First-principles data

PBE0 gives a Ge–N defect pair (Ge_La–N_O) in hexagonal La2O3 (remark: the host may rearrange around Ge_La–N_O(-2); some electrons of Ge_La–N_O(-4) may be the host's own) a (2-/4-) charge transition level above the VBM of 4.99 eV.

r2SCAN gives a Si–Si defect pair (Si_Y–Si_Y) in cubic Y2O3 (Ia-3) (remark: the host may rearrange around Si_Y–Si_Y(+4)) an E_bind (energy cost of separating the pair) for Si_Y (q = +2) + Si_Y (q = +2) ⇌ (Si_Y–Si_Y) (q = +4) of 0.25 eV.